Computed values

[r2SCAN meta-GGA] amorphous In-Ga-Zn-O (In:Ga:Zn = 2:1:1), O atom (bonded to 3 In and 1 Zn; 2.65 Å from the defect) at an O vacancy holding one H (charge -1; as H on metal; the missing O was bonded to 1 Ga and 2 Zn; nearest metals Zn at 1.6 Å, Ga at 1.6 Å, Zn at 2.6 Å, Zn at 2.7 Å and Zn at 3.4 Å) (remark: not checked against measurements; a learned potential made the glass; it may ionize in a larger cell; metals trap two of the electrons, and in HSE06 such forms are almost never as stable as charge +1; without the cell's charged background, about 0.2 eV higher per unit of positive charge; with the core hole its sign may differ): initial-state O 1s binding-energy shift (relative to its element's mean in the defect-free film) = -0.43 eV, initial-state O 1s binding-energy shift (relative to the same atom without the defect) = -0.18 eV
[r2SCAN meta-GGA] amorphous Ga-Zn oxide (Ga:Zn = 1:5), O atom (bonded to 1 Ga and 2 Zn; 2.79 Å from the defect) at interstitial H (charge -1; as a hydroxyl; nearest metals Ga at 2.4 Å, Zn at 2.4 Å, Zn at 2.8 Å, Zn at 3.0 Å and Zn at 3.1 Å) (remark: not checked against measurements; a learned potential made the glass; metals trap two of the electrons, and in HSE06 such forms are almost never as stable as charge +1; includes a lasting rearrangement of the glass; without the cell's charged background, about 0.2 eV higher per unit of positive charge; with the core hole its sign may differ): initial-state O 1s binding-energy shift (relative to its element's mean in the defect-free film) = -0.24 eV, initial-state O 1s binding-energy shift (relative to the same atom without the defect) = 0.01 eV